Calculated properties

Crystal  Method  CBM effective mass [m0]
cubic lanthanum aluminium oxide  DFT-r2SCAN  0.55